DFT-r2SCAN predicts that Si segregant at the Σ11 (332)[1-10] STGB in fcc Cu (most stable site, one solute atom per 1.20 nm²) has a nearest Cu neighbor distance of the Si solute of 2.32 Å, a Bader charge of the Si solute of 0.18 e and a V_Voronoi of the Si solute of 11.1 Å3.